Calculated properties

Within rev-vdW-DF2, adsorbed CH3O on Rh(100) (remark: this method missed its lab check) is found to have a formation energy (gas-phase references: CH4, H2O, H2) of 0.66 eV.